DFT results

| Compound | Space group | System | Method | Result |
|---|---|---|---|---|
| (NH$_{4}$)$_{8}$(TeBr$_{5}$F)(TeBr$_{6}$)$_{3}$ | No. 99 | - | HSE06+D3 | magnetic moment per atom 0.00 μB per atom |
| (10$\bar{1}$0) PaPt$_{3}$ surface | No. 194 | - | r²SCAN | electron work function 4.66 eV |
| orthorhombic BiSbSe$_{3}$ | - | - | r2SCAN+D4 | B$_{0}$ 27 GPa |
| ZnBeSi2N4 | Pc | (100) surface | r²SCAN | γ$_{surf}$ 2.31 J/m2 |
| InS2 | C2/m | - | the RPA on parting layers (on PBEsol's orbitals, with r2SCAN+rVV10's spacing and relaxation) | RPA interlayer binding energy 15.2 meV Å⁻² |
| zirconium(I) chloride | No. 166 | - | r2SCAN+rVV10 | Wulff shape elongation 1; flatness of the Wulff construction 7.57; surface area fraction of the dominant form on the equilibrium crystal shape 79 %; weighted surface energy γ̄ (Wulff shape) 0.34 J/m2; formation energy of a 5 nm nanoparticle -1.473 eV/atom; particle sphericity from the Wulff construction 0.51 |
| PdIn$_{7}$Se$_{20}$ | No. 1 | - | r2SCAN+rVV10 | shear modulus 11 GPa; E-modulus 27 GPa |
| Mn$_{3}$Ga$_{4}$ | No. 123 | neutral manganese vacancy (VMn) | r²SCAN | vacancy-induced Δμ$_{tot}$ 3.35 μ_B |